| compound | space group | functional | remark | energy of formation [eV/atom] |
|---|---|---|---|---|
| TiWNi2Si4 | P2/m, #10 | r²SCAN | doubtful: it includes the strain energy of another functional's geometry | -0.31 |
| NiVBiO6 | Cc, #9 | GGA-PBE | doubtful: it includes the strain energy of another functional's geometry | -1.27 |
| LiAgH2 | R-3m | PW91 | doubtful: it includes the strain energy of another functional's geometry | -0.14 |
| PtZnSe2 | C2/m, #12 | revPBE | doubtful: it includes the strain energy of another functional's geometry | -0.27 |
| Zr4Ni2In5 | P2/m, #10 | GGA-PBE | - | -0.38 |
| SmLuCl6 | P-6, #174 | GGA-PBEsol | - | -2.18 |
| MgSnAs2 | R3m | PBE+D3(BJ) | - | -0.22 |
| Fe5CoNi2B8 | Pm, #6 | GGA-PBEsol | - | -0.43 |
| AlBiFe2O6 | R3 | GGA-PBEsol | - | -1.67 |
| HfTi2Nb2N5 | R3m | GGA-PBEsol | - | -1.66 |
| In4AuSb5 | R3m, #160 | GGA-PBE | - | -0.05 |
| RhCo | Imma, #74 | GGA-PBEsol | - | 0.09 |
| Pb2SnCd2S5 | R3m, #160 | TPSS | - | -0.53 |
| Ga2Al2SbPAs2 | Ama2, #40 | LDA | doubtful: it includes the strain energy of another functional's geometry | -0.32 |
| Cu3VO4 | I-42m, #121 | r²SCAN | - | -1.34 |
| ordered Ge0.75Sn0.25 | Cm, #8 | PET-MAD-S 1.6 (machine-learned potential) | - | 0.04 |
| In2AlNSb2 | Cm | SevenNet-0 (machine-learned potential) | doubtful: it relaxed to a cell whose proportions differ from the given one's by over 8% | -0.03 |
| BaCdAsF | P4/nmm | GGA-PBEsol | - | -1.86 |
| Dy3Co6Sn5 | Immm, #71 | GGA-PBE | - | -0.35 |
| NbFe6Ge6 | P6/mmm | vdW-DF-cx | doubtful: it includes the strain energy of another functional's geometry | -0.16 |
| monoclinic Ba2BiTaO6 | - | GGA-PBEsol | - | -2.61 |
| CoNi7Si3Ge | Pm | LDA | doubtful: it includes the strain energy of another functional's geometry | -0.56 |
| GaAlAsSb | Pmm2, #25 | PBE+D3(BJ) | - | -0.20 |
| Gd2Ti2O5Te2 | I4/mmm | PBE+U | - | -3.03 |